DFT results

[DFT-r2SCAN] ordered Hf0.625Zr0.375 (Pmm2): wavelength (dip in reflectance) = 670 nm, reflectance (dip in reflectance) = 56 %
[r2SCAN+rVV10] SrPu2Se4 (Cmcm): field gradient Vzz (Sr) = 5.24 ×10²¹ V/m², field gradient's asymmetry (Sr) = 0.37, quadrupole coupling size (Sr) = 38.7 MHz, highest NQR line (Sr) = 6.37 MHz
[DFT-r2SCAN] Ti3VC4 (I4/mmm): colour CIELAB (L*) = 76, colour CIELAB (a*) = -3, colour CIELAB (b*) = 2, colour CIELAB (C*) = 4
[DFT-HSE06] KAgBe2F6 (C2/c): computed least direct gap = 5.31 eV, computed band gap with spin-orbit coupling = 5.05 eV